First-principles data

- CdZn2As2 (P42/nmc), temperature: 300: Boltzmann equation in r2SCAN+rVV10 mean width of the phonons, as a share of their frequency, in r2SCAN with dispersion forces at 300 K 8.9 %
- Zr4SeS3 (P-6m2): r2SCAN formation energy -1.8 eV per atom
- BiRuIrTeSe₂ (Pc): HSE06 calculated band gap 0.8 eV
- oxovanadium(IV) sulfate (C2), temperature: 300: Boltzmann equation in r2SCAN+U mean width of the phonons, as a share of their frequency, in r2SCAN+U at 300 K 1.2 %, share of the lattice thermal conductivity that is tunnelling between modes at 300 K by the Boltzmann equation in r2SCAN+U 9.76 %
- NH₄LiSeO₄ (Pna2₁): r2SCAN, averaged at 300 K, over all directions mean hole mass 11.73 mₑ
- ScCoAlB6 (Pmma): r2SCAN formation energy -0.5 eV per atom
- SrZn₂P₂ (P3̄m1), temperature: 300: Boltzmann equation in the hybrid HSE06 mean lattice thermal conductivity at 300 K by the Boltzmann equation in HSE06 7.69 W/(m K), lattice thermal conductivity in its worst direction at 300 K by the Boltzmann equation in HSE06 6.08 W/(m K), ratio of the best direction's lattice thermal conductivity to the worst's at 300 K by the Boltzmann equation in HSE06 1.40, mean width of the phonons, as a share of their frequency, at 300 K by the Boltzmann equation in HSE06 2.15 %, share of the lattice thermal conductivity that is tunnelling between modes at 300 K by the Boltzmann equation in HSE06 1.46 %
- Li2Ge3B12 (P42/mmc), (210) surface: r2SCAN surface energy 1.5 J/m²
- CoCu₂Ga₂ (I4/mmm), (103)-oriented surface: r2SCAN surface energy 1.5 J/m²
- ordered Sc₀.₂₅Al₀.₇₅N (P3m1): r2SCAN magnetic moment 0.0 μB per atom
- TlIn₂I₃ (P3̄m1): r2SCAN+rVV10 formation energy -0.5 eV per atom
- SiB₂S₃ (Im3̄): r2SCAN density 1.89 g/cm³, energy above competing phases 25 meV/atom, cohesive energy 4.87 eV/atom